Compound & System & Functional & Remark & Result \\
\hline
near-interface N_O in an a-Al2O3/a-InGaZn4O7 stack & 2.3 Å into the amorphous Al2O3 from interface 1, at a site bonded to 4 Al & TASK & one site in one model; includes a wider rearrangement of the stack; not converged with the cell's size; the same calculation in HSE06 missed its lab check & effective correlation energy U (charge +4) 1.34 eV \\
scission of the boron–oxygen bond of B(OH)F-OSi(OH)3, a cluster model of borosilicate glass, by HF plus HCl in water & 3 further explicit waters, etchant at 1 mol/L, its parts already together, associative path & ωB97M-V/SMD//B3LYP-D4 & this method missed its lab check; in ωB97M-V/SMD it lies below a neighboring minimum, so is no barrier from that side & Gibbs energy of the second transition state relative to the separated reactants (H transfer, 25 °C) -3.5 kJ/mol \\